Zn$_2$Cd$_2$S$_3$Se [P3m1], uniaxially strained by +1% along [0001] / Stillinger-Weber (force field) / E$_{strain}$: 0.796 meV/atom / stress along the uniaxial loading direction (positive for tension): 1.130 GPa
FeVP$_2$S$_6$ [C2], at a pressure of 1 GPa / DFT-HSE06 / largest local magnetic moment (spin contribution): 3.445 μB